Computed values

1. amorphous SiO2 surface bearing 4.1 OH groups per nm², N,N-dimethylaniline adsorbed, cell footprint 1.45 nm²: optB88-vdW//r2SCAN+rVV10 (remark: not checked against measurements; one patch of a glass that a learned potential made; the slab has a lower form) molecular adsorption energy (negative if bound) -1.33 eV
2. amorphous Al2O3 surface bearing 7.2 OH groups per nm², methylsilane adsorbed, cell footprint 1.11 nm²: HSE06-D3(BJ)//r2SCAN+rVV10 (remark: not checked against measurements; includes a surface proton's move; one patch of a glass that a learned potential made; the slab has a lower form) molecular adsorption energy (negative if bound) -0.63 eV
3. a-Si3N4 with 4.3 NH2/nm² and 4.3 NH/nm², (cyclopentadienyl)tris(dimethylamido)hafnium adsorbed on a full inhibitor layer of benzotriazole (bound by benzotriazole + NH2* → C6H4N3* + NH3; 3.4 per nm²), cell footprint 1.16 nm²: r2SCAN+rVV10 (remark: not checked against measurements; one patch of a glass that a learned potential made; the slab has a lower form) molecular adsorption energy (negative if bound) -0.75 eV
4. bare Ru(0001), methoxo(methyl)bis(methylcyclopentadienyl)hafnium adsorbed on a full inhibitor layer of acetylacetone (enol) (bound by Hacac → C5H7O2* + ½ H2; 2.5 per nm²), less one molecule per cell,, 1.57 nm² cell: rev-vdW-DF2//r2SCAN+rVV10 (remark: not checked against measurements) molecular adsorption energy (negative if bound) -0.98 eV
5. bare W(110), Mo(CO)6 adsorbed on a full inhibitor layer of (dimethylamino)trimethylsilane (bound by SiMe3(NMe2) → SiC5H14N* + ½ H2; 2.0 per nm²), less one molecule per cell,, 1.48 nm² cell: optB88-vdW//r2SCAN+rVV10 (remark: not checked against measurements) molecular adsorption energy (negative if bound) -0.79 eV
6. amorphous HfO2 with 6.7 OH per nm², tetrakis(ethylmethylamido)hafnium adsorbed on a full inhibitor layer of acetic acid (bound by AcOH + OH* → C2H3O2* + H2O; 6.7 per nm²), less one molecule per cell,, 1.19 nm² cell: HSE06-D3(BJ)//r2SCAN+rVV10 (remark: not checked against measurements; crowded by its periodic images; one patch of a glass that a learned potential made) molecular adsorption energy (negative if bound) -0.86 eV
7. clean Mo(110), MoO2Cl2 adsorbed on a full inhibitor layer of methanesulfonic acid (bound by MeSO3H → CH3SO3* + ½ H2; 5.9 per nm²), cell footprint 1.54 nm²: r2SCAN+rVV10 (remark: not checked against measurements) molecular adsorption energy (negative if bound) -0.96 eV
8. amorphous Ta2O5 surface bearing 4.7 OH groups per nm², trimethoxy(propyl)silane adsorbed, cell footprint 1.27 nm²: rev-vdW-DF2//r2SCAN+rVV10 (remark: not checked against measurements; one patch of a glass that a learned potential made; the slab has a lower form) molecular adsorption energy (negative if bound) -1.33 eV
9. clean TiN (100) facet, phenol adsorbed, cell footprint 1.16 nm²: rev-vdW-DF2//r2SCAN+rVV10 (remark: not checked against measurements) molecular adsorption energy (negative if bound) -0.92 eV